DFT results

[r2SCAN+U+rVV10] orthorhombic Ti2SnO6 in Pbcn, (311) surface plane: surface energy per unit area = 1.42 J/m^2